PBEsol ΔSCF on r²SCAN+rVV10 geometries predicts that a surface Hf atom (bonded to 3 O and 4 F, and to I of the adsorbate; 2.3 Å below the adsorbate-free surface's top heavy atom) beside intact adsorbed HfI4 on fluorinated m-HfO2(-111) at a coverage of 18.3 F atoms nm⁻² (θ = 0.76 nm⁻²) (remark: its lab check passed, but had no case like this; the surface is metastable, as it has a lower form; at best metastable, as a reacted form is lower; a bond of the surface opens; less sure, as electrons probably drifted into a level that the hole pulls down; less sure for a transition metal in a compound) has a ΔE_B(Hf 4f7/2) relative to the substrate line of 0.66 eV.